Computed values

Crystal & System & Theory & Remark & Result \\
\hline
hydroxylated (0001) slab of hexagonal La2O3 (OH coverage: 10.0 nm⁻²) & O atom (in ClMoO2; bonded to Mo) of the adsorbed product of the step O-H* + MoO2Cl2 → O-MoO2Cl* + HCl, adsorbate coverage of 0.83 per nm² & r2SCAN ΔSCF on r2SCAN+rVV10 geometries & not checked against measurements; one of several forms of this termination; the surface is metastable, as it has a lower form; the product may have lower forms & initial-state part of the O 1s shift (relative to O bonded to Mo in gaseous MoO2Cl2) -2.46 eV \\
hydroxylated monoclinic HfO2(-111), with 2.3 terminal OH and 2.3 bridging OH per nm² & O atom (in C9H17HfN2O3; bonded to O and C) of the adsorbed product of the step O-Hf(C5H5)(NMe2)2* + O3 → O-Hf(C5H5)(NMe2)(NMeCH2-OOOH)* (earlier: HfCp(NMe2)3 binds at O-H and loses NMe2 as HNMe2), coverage 0.76 per nm² & r2SCAN ΔSCF on r2SCAN+rVV10 geometries & not checked against measurements; the product may have lower forms & initial-state part of the O 1s shift (relative to O bonded to O in gaseous O3) -0.88 eV \\
dried a-SiO2 with strained, exposed Si atoms and 1.4 free OH groups per nm² & surface O atom (bonded to Si, and to O of the adsorbate; 0.5 Å below the adsorbate-free surface's top heavy atom) beside adsorbed atomic O, adsorbate coverage of 0.69 per nm² & r2SCAN ΔSCF on r2SCAN+rVV10 geometries & its lab check passed, but had no case like this; one small patch, and a learned potential made the glass; the surface is metastable, as it has a lower form; a bond of the surface opens & initial-state part of the O 1s shift (relative to the substrate's own line) 1.59 eV \\
monoclinic zirconium dioxide & interstitial oxygen, charge +2, atom: O with 2 O at 1.47 to 1.49 Å and 2 Zr at 2.29 to 2.60 Å, part of the defect & r2SCAN ΔSCF & such values missed their lab check & initial-state part of the O 1s shift (relative to the mean over O's sites in the perfect crystal) 6.02 eV \\
amorphous Al2O3 with 7.2 OH per nm² & O atom (bonded to C, and to Al of the surface) of intact adsorbed butanal, coverage 0.90 per nm² & r2SCAN ΔSCF on r2SCAN+rVV10 geometries & one small patch, and a learned potential made the glass; the surface is metastable, as it has a lower form & initial-state part of the O 1s shift (relative to the substrate's own line) 2.44 eV \\
SiO2 on (001) silicon (model 2) & O atom (bonded to 2 Si at 1.63 to 1.66 Å with an angle of 141°; 2.9 Å from the defect's centre; 0.7 Å into the Si from the interface) at interstitial H (charge 0; spin moment 1 μB; 0.1 Å into the Si from the interface) in a stack & PBEsol ΔSCF on HSE06 geometries & atoms' shifts narrowly missed their lab check; one small model of the interface; includes this model's interface dipole & initial-state part of the O 1s shift (relative to the mean line inside the amorphous SiO2 without the defect) 0.08 eV; final-state (screening) part of the O 1s shift (relative to the mean line inside the amorphous SiO2 without the defect) -1.33 eV \\